Calculated properties

## (SiO₂)₀.₆₃₉(Y₂O₃)₀.₂₁₁(Al₂O₃)₀.₁₅ glass
r2SCAN with HSE06's shift results
remark: a learned potential made the glass
calculated Tauc gap: 6.322 eV
refractive index at 633 nm: 1.694

## Hf₀.₅₂Y₀.₄₈O₀.₈₂₆N₀.₆₂₃ glass
r2SCAN with HSE06's shift results
remark: a learned potential made the glass
calculated Tauc gap: 3.419 eV
refractive index at 633 nm: 2.344

## (SiO₂)₀.₅₃₈(Al₂O₃)₀.₁₇(ZrO₂)₀.₂₉₂ glass
r2SCAN with HSE06's shift results
remark: a learned potential made the glass
calculated Tauc gap: 5.698 eV
refractive index at 633 nm: 1.730

## glassy Ta-Zr-Hf-O (cation ratio Ta:Zr:Hf = 46:30:24)
r2SCAN with HSE06's shift results
remark: a learned potential made the glass
calculated Tauc gap: 4.812 eV
refractive index at 633 nm: 2.114

## (HfO₂)₀.₇₁(SiO₂)₀.₂₉ glass
r2SCAN with HSE06's shift results
remark: a learned potential made the glass
calculated Tauc gap: 5.800 eV
refractive index at 633 nm: 1.914

## (Al₂O₃)₀.₂₈₂(HfO₂)₀.₄₇₄(MgO)₀.₂₄₄ glass
r2SCAN with HSE06's shift results
remark: a learned potential made the glass
calculated Tauc gap: 5.740 eV
refractive index at 633 nm: 1.867

## amorphous Ge38S62
r2SCAN with HSE06's shift results
remark: a learned potential made the glass; this method failed a lab check: Tauc gap, between like materials
calculated Tauc gap: 2.156 eV

## amorphous La39Al35Hf26 oxynitride with 50% N
r2SCAN with HSE06's shift results
remark: a learned potential made the glass
calculated Tauc gap: 3.428 eV
refractive index at 633 nm: 2.272

## (HfO₂)₀.₅₉(ZrO₂)₀.₃₅(BaO)₀.₀₆ glass
r2SCAN with HSE06's shift results
remark: a learned potential made the glass
calculated Tauc gap: 5.229 eV
refractive index at 633 nm: 2.100

## (Al₂O₃)₀.₅₃₈(MgO)₀.₄₆₂ glass
r2SCAN with HSE06's shift results
remark: a learned potential made the glass
calculated Tauc gap: 5.204 eV
refractive index at 633 nm: 1.665

## a-Si0.6Ca0.3Al0.1O1.65
r2SCAN with HSE06's shift results
remark: a learned potential made the glass
calculated Tauc gap: 6.579 eV
refractive index at 633 nm: 1.585

## (Sc₂O₃)₀.₂₉₇(Ta₂O₅)₀.₂₆₆(ZrO₂)₀.₄₃₈ glass
r2SCAN with HSE06's shift results
remark: a learned potential made the glass
calculated Tauc gap: 4.905 eV
refractive index at 633 nm: 2.149